Simulation summary

## Ru3P4 (P21/m)
r²SCAN+rVV10 results
largest atomic magnetic moment: 0.19 μB
magnetization: 0.00 T
absolute value of the spin polarization at EF: 0.00 %
lowest energy among non-FM spin configurations, referenced to FM: -4 meV per magnetic atom

## MnFeO3 (R3), (2-1-13) surface
r2SCAN results
surface energy σ: 1.1 J/m^2

## Ir3O7 (C2/c)
r²SCAN+rVV10 results
largest atomic magnetic moment: 0.25 μB
magnetization: 0.00 T
absolute value of the spin polarization at EF: 0.00 %
lowest energy among non-FM spin configurations, referenced to FM: -6 meV per magnetic atom

## TiCrCuO4 (C2/m)
r²SCAN+U results
largest atomic magnetic moment: 2.44 μB
magnetization: 0.00 T
lowest energy among non-FM spin configurations, referenced to FM: -13 meV per magnetic atom

## Cr3Sc2S12 (C2/m)
HSE06 results
computed E_gap: 0.9 eV

## Cu2ScAlO4 (C2/m)
r2SCAN results
total magnetic moment per atom: 0.0 Bohr magnetons per atom

## FeBaSi4O10 (P4/ncc)
r²SCAN+U results
ΔHf: -3.0 eV/atom

## ScNaGe2S6 (C2/c)
r²SCAN+rVV10 results
mass density: 3.11 g/cm^3
decomposition energy (negative if stable): 52 meV/atom
cohesion energy: 4.18 eV/atom

## Tc2Nb4O15 (P-1)
r2SCAN results
bulk modulus B0: 122 GPa

## VTi2Sc2NaN6 (P-3m1)
PBEsol results
bulk modulus B0: 196 GPa

## CrAuF7 (P-1)
r²SCAN+U+rVV10 results
largest atomic magnetic moment: 1.60 μB
magnetization: 0.00 T
lowest energy among non-FM spin configurations, referenced to FM: -11 meV per magnetic atom

## Fe4CoF15 (P21/m)
r²SCAN+U results
atomic volume: 14 A^3/atom